Calculated properties

With r²SCAN, we obtain for Sc4CS2 (Cmmm) a Drude plasma energy ħΩ_p of 3.37 eV, a r.m.s. Fermi speed of 4.29 ×10⁵ m/s, a ρ_0 × λ of 19.5 ×10⁻¹⁶ Ω m², a minimum plasma energy ħω_p of 2.61 eV, a Drude plasma energy (maximum over directions) of 4.30 eV and a figure of merit ρλ along the optimal transport axis of 12.4 ×10⁻¹⁶ Ω m². With r²SCAN, we obtain for manganese disulfide (Pnnm) a Drude plasma energy ħΩ_p of 3.05 eV, a r.m.s. Fermi speed of 5.12 ×10⁵ m/s, a ρ_0 × λ of 28.3 ×10⁻¹⁶ Ω m², a minimum plasma energy ħω_p of 2.41 eV, a Drude plasma energy (maximum over directions) of 3.48 eV and a figure of merit ρλ along the optimal transport axis of 22.2 ×10⁻¹⁶ Ω m².